Calculated properties

r2SCAN run on rhombohedral LaAlO3, vanadium substitutional on Al, N↑ − N↓ equivalent to 1 μB at q = +1 and 2 μB at q = 0 (remark: such values missed their lab check) finished: emission bandwidth at 0 K for hole capture by a center of charge 0 = 0.46 eV